ZnBeSe2 (space group #122) by derived from AMSET without the carriers' screening of phonons (r2SCAN's bands fitted to HSE06's, with spin-orbit coupling), and from the phonons' Boltzmann equation (r2SCAN) → maximum p-type thermoelectric figure of merit at 900 K (κL scaled from 300 K) 0.226
RbPSe3 (space group #152) by derived from AMSET without the carriers' screening of phonons (r2SCAN's bands fitted to HSE06's, with spin-orbit coupling), and from the phonons' Boltzmann equation (r2SCAN+rVV10) → maximum p-type thermoelectric figure of merit at 900 K (κL scaled from 300 K) 0.85